Simulation summary

GdN₅YZr₃ [R3m, #160] / r2SCAN / volumetric mass density 7.51 g cm⁻³ / E_compound − E_competing phases 4 meV per atom / cohesive energy 6.85 eV/atom / density of states at the Fermi level 0.27 per eV per atom
sodium metasilicate [Cmc2₁, #36] / PBE / E_f -2.34 eV/atom; vs experimental value: formation enthalpy -383.91 kcal/mol (298 K)
FeHf₅InTa [P4mm, #99] / r2SCAN / net magnetic moment μ 0.06 μB/atom
S₃SnTl₂ [C2/m, #12] / HSE06 / calculated direct band gap 1.48 eV; vs experimental value: band gap 1.44 eV (monoclinic)
F₃HLi₂ [P-6m2, #187] / PBE / average volume per atom 8.6 Å^3/atom
Fe₇Pd [Im-3m, #229] / r2SCAN / volumetric mass density 8.39 g cm⁻³ / cohesive energy 4.60 eV/atom / density of states at the Fermi level 0.33 per eV per atom
SiC [Pmn21] / r2SCAN / E_f 0.07 eV/atom; vs experimental value: SiC (cubic, beta, F-43m): formation enthalpy -65.3 kJ/mol, or -0.338 eV/atom (298.15 K)
NbMoO4 [Cmmm] / r2SCAN+U / net magnetic moment μ 0.00 μB/atom
CoNiO₅Sr₃ [C2/c, #15] / r2SCAN+U / calculated direct band gap 2.04 eV
CoNa₂O₄Zn [Pc, #7] / r2SCAN / calculated direct band gap 1.35 eV
AlMo₃Se₃ [P6₃/m, #176] / r2SCAN / E_f -0.34 eV/atom
CrLiO₄Tc [Cmc2₁, #36] / r2SCAN+U / average volume per atom 10.1 Å^3/atom